With PBE0-D3(BJ)/SMD//B3LYP-D4, we obtain for the aqueous oxidation of the Si-Si bond of SiH(OSiH3)(SiH3)-SiH3 (a cluster model of silicon's native oxide) by H2O2 (stepwise oxidation mechanism, 3 additional explicit waters, etchant concentration 1 mol/L) (remark: this method missed its lab check) a ΔG_RC relative to isolated reactants (T = 25 °C) of 27.3 kJ mol⁻¹, a Gibbs energy of the addition intermediate at 25 °C measured from the isolated reactants of 72.9 kJ mol⁻¹, a G(TS2) − G(separated reactants) at 25 °C (TS2: Si–O formation, Si–Si and O–O cleavage, 2 H transfers) of 81.2 kJ mol⁻¹ and a Gibbs energy ΔG of the post-reactive complex relative to the reactants at infinite separation (25 °C) of -473.0 kJ mol⁻¹. Calculations on the ligand transfer F* + AlCl(CH3)2 → Cl* + AlF(CH3)2, which hands Cl to a top Al atom (originally bonded to 3 O and 3 F) on (0001) surface of fluorinated α-Al2O3, 15.3 F atoms/nm² (surface area of 1.37 nm² per cell) with transition-state theory on rev-vdW-DF2//r2SCAN+rVV10 (remark: r2SCAN+rVV10 missed its lab check on barriers; a surface atom is also pulled from its site; the products lie above the transition state) yield a common logarithm of the reaction frequency per free site in s⁻¹ at 150 °C, gas supplied at 1 Torr of -12.1, a common logarithm of the reaction frequency per free site in s⁻¹ at 250 °C, gas supplied at 1 Torr of -9.7, a common logarithm of the reaction frequency per free site in s⁻¹ at 350 °C, gas supplied at 1 Torr of -8.0, a log10 of the kinetic constant in s⁻¹ for the adsorbed molecule passing over the barrier at 150 °C of -3.6, a log10 of the kinetic constant in s⁻¹ for the adsorbed molecule passing over the barrier at 250 °C of -0.5 and a log10 of the kinetic constant in s⁻¹ for the adsorbed molecule passing over the barrier at 350 °C of 1.5. With transition-state theory on optB88-vdW//r2SCAN+rVV10, we obtain for the reaction O-H* + Ru(C6H6)(chd) → O-Ru(C6H6)(chd·H)* (Ru(C6H6)(chd) = (benzene)(1,3-cyclohexadiene)ruthenium) at a full inhibitor layer of (dimethylamino)trimethylsilane (bound by SiMe3(NMe2) + H* → SiC3H9* + C2H7N; 2.8 per nm²), less one molecule per cell, on amorphous SiO2 surface with an OH density of 4.1 nm⁻² (at a gas pressure of 10 Pa, in a 1.45 nm² simulation cell) (remark: not checked against measurements; an unconfirmed saddle; one patch of a glass that a learned potential made; the product can fall back, so it assumes a further step that takes 1 s; the slab has a lower form; with estimated vibrations) a log10 of net reaction events per site per second at 150 °C, disregarding competing reactions of -13.0, a log10 of net reaction events per site per second at 250 °C, disregarding competing reactions of -13.4 and a log10 of net reaction events per site per second at 350 °C, disregarding competing reactions of -13.7. Calculations on the reaction RuCp2* → Ru(Cp)* + (Cp)* on Ru(0001) precovered with 7.5 H per nm² (in-plane cell area 1.59 nm²) with rev-vdW-DF2 (remark: this method missed its lab check on clean surfaces' barriers; DFT didn't follow the whole path; the clean surface's value is doubtful) yield a transition-state destabilisation relative to the clean surface, both energies referenced to the gas (positive = less stable) of 0.33 eV. Calculations on an O atom (bonded to 1 In and 2 Ga; 2.89 Å from the defect) at an O vacancy (charge +2; the missing O was bonded to 1 In and 2 Ga; nearest metals Ga at 2.1 Å, In at 2.4 Å, Ga at 2.6 Å, In at 3.3 Å and In at 3.3 Å) in amorphous InGaO_x (In/Ga = 2/1) with DFT-r2SCAN (remark: not checked against measurements; a learned potential made the glass; without the cell's charged background, about 0.2 eV higher per unit of positive charge; with the core hole its sign may differ) yield an initial-state contribution to the O 1s binding energy shift from the average over O atoms in the defect-free film of 0.28 eV and a change in the atom's initial-state O 1s binding energy on introducing the defect of 0.28 eV. With DFT-HSE06, we obtain for HfBe2 in P6/mmm, no. 191 (remark: not checked against measurements; the lattice has imaginary phonons at 295 K in one or more functionals) an areal ballistic conductance for transport normal to the (0001) plane of 0.892 ×10¹⁵ S/m², an areal ballistic conductance for transport normal to the (10-10) plane of 0.743 ×10¹⁵ S/m², an areal ballistic conductance for transport normal to the (11-20) plane of 0.758 ×10¹⁵ S/m², an areal ballistic conductance for transport normal to the (10-11) plane of 0.874 ×10¹⁵ S/m² and a mean ballistic G/A, averaged over all planes of 0.825 ×10¹⁵ S/m². With DD-RSH-CAM, we obtain for a Bi-on-P substitution in zinc-blende InP in F-43m, no. 216 a zero-phonon energy for electron capture at a centre of charge +1 of 1.28 eV, a reorganization energy for electron capture by the q = +1 defect of 0.14 eV, a mean phonon energy E_ph for capture of an electron by the +1 charge state of 26 meV, a Huang–Rhys factor (lower bound) for electron capture in the +1 charge state of 5.3, a classical CC-diagram barrier to nonradiative electron trapping by a defect of charge +1 of 2.34 eV and an emission maximum assuming radiative electron capture by a center of charge +1 of 1.14 eV. With r2SCAN with semicore states, we obtain for a Ga atom (bonded to 5 O at 1.90 to 2.11 Å) in amorphous InGaZnO4 (defect-free, quenched sample 4) (remark: such values missed their lab check; a learned potential made the glass) a ⁷¹Ga C_Q of -11.2 MHz.